| compound | space group | system | method | remark | result |
|---|---|---|---|---|---|
| orthorhombic V₅Si | Cmmm | - | MVS | - | density of states within about 0.2 eV of the Fermi energy 0.773 states/eV per atom |
| trigonal cobalt aluminide(11-20) surface | P3m1 | d_slab = 5.3 Å | PBEsol | doubtful | density of states within about 0.2 eV of the Fermi energy 0.964 states/eV per atom; near-E_F spin polarization -45.38 % |
| tetragonal NbRu₃Ge₂ | P4/mmm | - | r²SCAN+SOC | - | density of states within about 0.2 eV of the Fermi energy 0.551 states/eV per atom |
| GdPtSi | - | (110) film, ~7 Å thick | HSE06 | - | density of states within about 0.2 eV of the Fermi energy 0.417 states/eV per atom; near-E_F spin polarization 14.79 %; maximum local spin moment 7.150 μB |
| Au4Ag3Sn2 | C2/m | (100) surface, 4.4 Å film | r2SCAN | doubtful | density of states within about 0.2 eV of the Fermi energy 0.440 states/eV per atom |
| BaMg2Sn2 | P4/nmm | (100) surface, 9.7 Å film | r²SCAN+rVV10 | - | density of states within about 0.2 eV of the Fermi energy 0.288 states/eV per atom |
| hexagonal Y₃MnAl₃Ge₂(10-10) surface | P-62m | d_slab = 6.0 Å | HSE06 | not the ground state | density of states within about 0.2 eV of the Fermi energy 0.264 states/eV per atom; near-E_F spin polarization -52.79 %; maximum local spin moment 3.994 μB |
| monoclinic Fe₃Ni₈(110) surface | C2/m | d_slab = 9.5 Å | HSE12s | - | density of states within about 0.2 eV of the Fermi energy 0.207 states/eV per atom |